First-principles data

Q: What does r2SCAN give for K<sub>2</sub>Cr<sub>2</sub>Sb<sub>2</sub>O<sub>7</sub> (C2/m)?
A: The magnetic moment is 0.0 μB per atom.